Computed values

HSE06 gives FrClF₃ (I4/mmm, #139) a calculated VBM–CBM gap of 4.65 eV.
r2SCAN gives the Mo-Ni-Pt compound MoNi₂Pt (Pnma, #62) a molybdenum electric field gradient (Vzz) of 2.31 ×10²¹ V/m², an electric field gradient asymmetry η at the molybdenum nucleus of 0.42, a modulus of the molybdenum nuclear quadrupole coupling e²Qq/h of 1.23 MHz and a highest NQR transition frequency for Mo of 0.358 MHz.
r2SCAN+rVV10 predicts that CsBe₂SbCl₈ (R-3, #148) has a distance to the convex hull of 47 meV/atom, a cohesive energy of the solid of 3.42 eV atom⁻¹, a theoretical density of 3.06 g/cm^3 and a formation energy with SOC of -1.600 eV atom⁻¹.
r2SCAN+rVV10 predicts that C₁₆H₁₃NO₄ (P-1, #2) has a Bader partial charge averaged over C sites of 0.12 e, a Bader partial charge averaged over H sites of 0.08 e, a Bader partial charge averaged over O sites of -0.83 e and a Bader partial charge averaged over N sites of 0.37 e.